DFT results

A C atom (in C2H8NSi; bonded to 3 H and C) of the adsorbed product of the step O-SiH2(NEt2)* → O-SiH2(NHEt)* + CH2=CH2 (earlier: SiH2(NEt2)2 binds at O-H and loses NEt2 as HNEt2) on (101) face of alpha-cristobalite SiO2 carrying 4.9 hydroxyls per square nanometre as single silanols (at a coverage of 0.61/nm²) was studied in r²SCAN on r²SCAN+rVV10 geometries (remark: the product may have lower forms), where its Bader atomic charge q(C) in the electronic ground state equals 0.06 e, its Bader charge on core-ionised C, counting the hole's positive charge equals -1.08 e and its Bader electrons gained by the adsorbate upon core-hole creation (overestimates the charge transfer) equals 0.06.
A C atom (in C14H16Ru; bonded to 2 C and Ru, and to Ru of the surface) of reacted Ru(EtCp)2 (split into C14H16Ru (on Ru) and 2 × H (on Ru)) on adsorbate-free Ru(0001) (at a coverage of 0.99/nm²) was studied in r²SCAN on r²SCAN+rVV10 geometries (remark: other products may be lower), where its Bader atomic charge q(C) in the electronic ground state equals -0.19 e, its Bader charge on core-ionised C, counting the hole's positive charge equals -1.07 e and its Bader electrons gained by the adsorbate upon core-hole creation (overestimates the charge transfer) equals 0.81.